First-principles data

crystal	system	functional	remark	result
polar orthorhombic (Pca21) ZrO2 with Si on 6.25% of the cation sites, with the dopants filling adjacent cation planes in turn, normal to the polar phase's c axis	stress-free, Zr30Si2O64 cell, single domain, axis 1 the long one and 3 along the polarization as counted from fluorite	HSE06	not checked against measurements	C44 75 GPa; C55 40 GPa; C66 91 GPa
chlorinated monoclinic HfO2(-111), with 2.3 terminal Cl and 6.9 bridging Cl per nm²	etch step *HfCl3 + HCl(g) → *HfCl3-Cl + H (on 1 O) (HCl splitting its H-Cl bond), 1.31 nm² cell	r2SCAN+rVV10	includes the strain of a crowded layer	net Bader charge on the reacting O atom at the saddle point -1.33 e; net Bader charge on the reacting Hf atom at the saddle point 2.63 e; net Bader charge on the reacting Cl atom at the saddle point -0.57 e; net Bader charge on the reacting H atom at the saddle point 0.54 e